{"formula": "CuAsO₄", "sg": "I4̄, tetragonal", "case": "neutral Cu_As defect, periodic cell with 24 atoms", "xc": "DFT-PBEsol", "total spin magnetic moment of the cell [Bohr magnetons]": 4, "largest local spin magnetic moment μ_spin [Bohr magnetons]": 0.832}
{"formula": "ordered Ga₀.₁₂₅Al₀.₈₇₅P₀.₅As₀.₅", "sg": "P1, triclinic", "case": "neutral V_P defect (site 4 of 4), periodic cell with 32 atoms", "xc": "DFT (LDA)", "remark": "doubtful", "total spin magnetic moment of the cell [Bohr magnetons]": 0.292, "largest local spin magnetic moment μ_spin [Bohr magnetons]": 0.031}
{"formula": "NiAs-type BaO", "sg": "P6₃/mmc, hexagonal", "case": "Lu_Ba defect, 12.5% Lu doping", "xc": "WC", "remark": "doubtful", "total spin magnetic moment of the cell [Bohr magnetons]": 0.312, "largest local spin magnetic moment μ_spin [Bohr magnetons]": 0.010}
{"formula": "PtS", "sg": "P4₂/mmc, tetragonal", "case": "Re_Pt defect, site fraction 1/16", "xc": "AM05", "remark": "doubtful: the cell's symmetry or starting geometry may have kept it from a lower structure", "total spin magnetic moment of the cell [Bohr magnetons]": 3.013, "largest local spin magnetic moment μ_spin [Bohr magnetons]": 2.037}
{"formula": "SnPS₃", "sg": "P2₁/c, monoclinic", "case": "Se_P defect, site fraction 1/8", "xc": "r²SCAN+rVV10", "total spin magnetic moment of the cell [Bohr magnetons]": 1, "largest local spin magnetic moment μ_spin [Bohr magnetons]": 0.426}
{"formula": "B1 KH", "case": "neutral V_H defect, periodic cell with 32 atoms", "xc": "DFT-PBEsol", "total spin magnetic moment of the cell [Bohr magnetons]": 1, "largest local spin magnetic moment μ_spin [Bohr magnetons]": 0.014}
{"formula": "Mg2CdZnO4", "sg": "P-4m2", "case": "neutral Zn vacancy, 32-atom cell", "xc": "DFT (LDA)", "total spin magnetic moment of the cell [Bohr magnetons]": 1.997, "largest local spin magnetic moment μ_spin [Bohr magnetons]": 0.368}
{"formula": "Rb₂PtTe₂", "sg": "C2/m, monoclinic", "case": "Li_Pt defect, site fraction 1/7", "xc": "DD-PBE0", "remark": "doubtful", "total spin magnetic moment of the cell [Bohr magnetons]": 1}
{"formula": "CsGaSe2", "sg": "C2", "case": "neutral Ga vacancy (site 2 of 2), 32-atom cell", "xc": "DFT-PBEsol", "total spin magnetic moment of the cell [Bohr magnetons]": 1, "largest local spin magnetic moment μ_spin [Bohr magnetons]": 0.142}
{"formula": "ordered VSnS₁.₅Se₂.₅", "case": "neutral Vac_S defect (site 1 of 3) in a sheet, periodic cell with 36 atoms", "xc": "DFT-HSE06", "total spin magnetic moment of the cell [Bohr magnetons]": 8, "largest local spin magnetic moment μ_spin [Bohr magnetons]": 1.698}
{"formula": "In7NP3As3", "sg": "Imm2", "case": "neutral In vacancy (site 6 of 7), 28-atom cell", "xc": "DFT-PBEsol", "remark": "doubtful: the moment doesn't fit the electron count, so bands are partly filled on this k-mesh", "total spin magnetic moment of the cell [Bohr magnetons]": 1.646, "largest local spin magnetic moment μ_spin [Bohr magnetons]": 0.593}
{"formula": "MgZn6O7", "sg": "R3m", "case": "neutral Zn vacancy (site 3 of 6), 42-atom cell", "xc": "r²SCAN+D3(BJ)", "remark": "doubtful: the moment doesn't fit the electron count, so bands are partly filled on this k-mesh", "total spin magnetic moment of the cell [Bohr magnetons]": 1.85, "largest local spin magnetic moment μ_spin [Bohr magnetons]": 0.379}
{"formula": "BeO", "sg": "P42/mnm", "case": "Fe substituting for Be, 1 in 16", "xc": "TPSS", "total spin magnetic moment of the cell [Bohr magnetons]": 4, "largest local spin magnetic moment μ_spin [Bohr magnetons]": 3.440}
{"formula": "Cu₂Te₂O₅Cl₂", "sg": "P4̄, tetragonal", "case": "Br_Cl defect, site fraction 1/8", "xc": "BEEF-vdW", "remark": "not the ground state", "total spin magnetic moment of the cell [Bohr magnetons]": 7.998, "largest local spin magnetic moment μ_spin [Bohr magnetons]": 0.574}
{"formula": "geikielite (MgTiO3)", "sg": "R-3", "case": "Cu substituting for Ti, 1 in 14", "xc": "AM05", "total spin magnetic moment of the cell [Bohr magnetons]": 1, "largest local spin magnetic moment μ_spin [Bohr magnetons]": 0.381}
{"formula": "CoCuO₃", "sg": "R3̄, rhombohedral", "case": "Rh_Co defect, site fraction 1/8", "xc": "DFT-HSE06", "remark": "doubtful: the cells may be in different spin or electronic states, so their differences needn't come from the stated change", "total spin magnetic moment of the cell [Bohr magnetons]": 16}
{"formula": "MgGa2SnO6", "sg": "P-3m1", "case": "neutral Sn vacancy, 40-atom cell", "xc": "mBEEF", "remark": "doubtful: the moment doesn't fit the electron count, so bands are partly filled on this k-mesh", "total spin magnetic moment of the cell [Bohr magnetons]": 3.449, "largest local spin magnetic moment μ_spin [Bohr magnetons]": 0.490}
{"formula": "Li₂CaMgCl₆", "sg": "R3, rhombohedral", "case": "Ag_Mg defect, site fraction 1/4", "xc": "DFT-PBEsol", "total spin magnetic moment of the cell [Bohr magnetons]": 1, "largest local spin magnetic moment μ_spin [Bohr magnetons]": 0.357}
{"formula": "scheelite-type ScVO4", "sg": "I41/a", "case": "Ru substituting for Sc, 1 in 10", "xc": "DFT-r2SCAN", "total spin magnetic moment of the cell [Bohr magnetons]": 1, "largest local spin magnetic moment μ_spin [Bohr magnetons]": 0.735}
{"formula": "YSeO₃F", "sg": "P2₁/c, monoclinic", "case": "P_O defect (3-fold site), site fraction 1/12", "xc": "AM05", "total spin magnetic moment of the cell [Bohr magnetons]": 1, "largest local spin magnetic moment μ_spin [Bohr magnetons]": 0.349}
{"formula": "RaAg2SnS4", "sg": "I222", "case": "neutral Sn vacancy, 32-atom cell", "xc": "DFT-PBEsol", "remark": "doubtful: the moment doesn't fit the electron count, so bands are partly filled on this k-mesh", "total spin magnetic moment of the cell [Bohr magnetons]": 1.873, "largest local spin magnetic moment μ_spin [Bohr magnetons]": 0.241}
{"formula": "Fr₃FeF₆", "sg": "Fm3̄m, cubic", "case": "Mg_Fe defect, site fraction 1/4", "xc": "r²SCAN+rVV10", "total spin magnetic moment of the cell [Bohr magnetons]": 14, "largest local spin magnetic moment μ_spin [Bohr magnetons]": 3.927}
{"formula": "HfO2", "sg": "P42/nmc", "case": "Co substituting for Hf, 12.5% Co", "xc": "DFT-r2SCAN", "total spin magnetic moment of the cell [Bohr magnetons]": 5, "largest local spin magnetic moment μ_spin [Bohr magnetons]": 3.185}
{"formula": "RbCl", "sg": "R3m, rhombohedral", "case": "Sr_Rb defect (site 1 of 2), site fraction 1/14", "xc": "BEEF-vdW", "remark": "doubtful", "total spin magnetic moment of the cell [Bohr magnetons]": 0.002, "largest local spin magnetic moment μ_spin [Bohr magnetons]": 0.000}
{"formula": "HfGeO₄", "sg": "I4₁/a, tetragonal", "case": "Zn_Ge defect, site fraction 1/4", "xc": "LDA+U", "total spin magnetic moment of the cell [Bohr magnetons]": 2, "largest local spin magnetic moment μ_spin [Bohr magnetons]": 0.241}
{"formula": "InSiTe3", "sg": "P-31m", "case": "Rh substituting for Te, 1 in 18", "xc": "r²SCAN+D3(BJ)", "total spin magnetic moment of the cell [Bohr magnetons]": 1, "largest local spin magnetic moment μ_spin [Bohr magnetons]": 0.535}
{"formula": "CaFeTeO6", "sg": "P312", "case": "neutral Ca interstitial, 27-atom cell", "xc": "DFT (LDA)", "total spin magnetic moment of the cell [Bohr magnetons]": 4.001, "largest local spin magnetic moment μ_spin [Bohr magnetons]": 1.217}
{"formula": "hexagonal LiO", "sg": "P63/mmc", "case": "Ge substituting for O, 1 in 16", "xc": "DFT-PBEsol", "total spin magnetic moment of the cell [Bohr magnetons]": 0.009, "largest local spin magnetic moment μ_spin [Bohr magnetons]": 0.007}
{"formula": "CuFeI₄", "sg": "C2, monoclinic", "case": "Ru_Fe defect, site fraction 1/6", "xc": "BEEF-vdW", "remark": "doubtful: a missing or small moment may come from starting with too little spin, or none", "total spin magnetic moment of the cell [Bohr magnetons]": 3.999}
{"formula": "Ni2GeO4", "sg": "Fd-3m", "case": "V substituting for Ge, 1 in 4", "xc": "DFT-r2SCAN", "remark": "doubtful", "total spin magnetic moment of the cell [Bohr magnetons]": 17}
{"formula": "AgCuCdSiS₄", "sg": "I4̄, tetragonal", "case": "Sb_Cd defect, site fraction 1/4", "xc": "EV93", "total spin magnetic moment of the cell [Bohr magnetons]": 0.992, "largest local spin magnetic moment μ_spin [Bohr magnetons]": 0.306}
{"formula": "MgAu₂O₄", "sg": "C2/c, monoclinic", "case": "neutral Mg_Au defect, periodic cell with 28 atoms", "xc": "DFT-r2SCAN", "total spin magnetic moment of the cell [Bohr magnetons]": 0.950, "largest local spin magnetic moment μ_spin [Bohr magnetons]": 0.090}